First-principles data

## SrPtSnGe2 (I4mm)
r²SCAN results
energy of formation: -0.62 eV/atom

## In3Au2La3 (P-62m)
r²SCAN results
remark: metallic, and in good metals electrons carry most of the heat
bulk over shear modulus: 2.89
longitudinal sound speed: 3.30 km/s
transverse sound speed: 1.60 km/s
mean sound speed: 1.80 km/s
Debye temperature: 177 K
minimum lattice thermal conductivity: 0.39 W/(m K)

## AgMnLa2N (P4/mmm)
r²SCAN results
volume: 21.6 Å³/atom

## LaLiFr2Br6 (Fm-3m)
r²SCAN+rVV10 results
distance to the next valence band: 0.00 eV

## NiW3P6O24 (P1)
r²SCAN+U results
elastic constant (C24): -4.4 GPa
elastic constant (C25): -12.2 GPa
elastic constant (C26): -4.3 GPa
elastic constant (C34): 4.9 GPa
elastic constant (C35): -2.7 GPa
elastic constant (C36): -0.7 GPa

## C13H9N7O8S2Zn (C2/c)
r²SCAN+rVV10 results
energy above hull: 390 meV/atom
cohesive energy: 4.88 eV/atom
density: 2.01 g/cm³

## AgIrMg4La2 (Amm2)
r²SCAN results
shear modulus: 20.4 GPa
Young's modulus: 54.6 GPa
Poisson ratio: 0.34
density: 5.83 g/cm³
hydrostatic bulk modulus: 55.9 GPa
universal anisotropy index: 3.8

## ScCo6Zn6 (Immm)
r²SCAN results
field gradient Vzz (Sc): -0.89 ×10²¹ V/m²
field gradient's asymmetry (Sc): 0.61
quadrupole coupling size (Sc): 4.74 MHz
highest NQR line (Sc): 0.976 MHz